{"formula": "CsScUSe5", "sg": "Cmcm", "xc": "r²SCAN+rVV10", "Se 4p orbital occupancy per atom": 4.5, "occupied Se 4p band centre relative to the VBM [eV]": -2.50}